Computed values

We ran rev-vdW-DF2//r2SCAN+rVV10 on the reaction Ru(tmm)(CO)3 → Ru(tmm)(CO)2* + CO (Ru(tmm)(CO)3 = tricarbonyl(trimethylenemethane)ruthenium) at a full inhibitor layer of tris(dimethylamino)(methyl)silane (bound by SiMe(NMe2)3 + H* → SiC5H15N2* + C2H7N; 1.4 per nm²), less one molecule per cell, on a-SiO₂ (4.1 OH/nm²) (lateral cell area: 1.45 nm²) (remark: not checked against measurements; an unconfirmed saddle; one patch of a glass that a learned potential made; the slab has a lower form) and found that its transition-state energy (relative to the separated reactants) is 1.21 eV, its activation barrier (from the adsorbed state) is 1.91 eV and its shift of the transition-state energy by the inhibitor (inhibited less uninhibited surface, each at its best site) is 0.13 eV.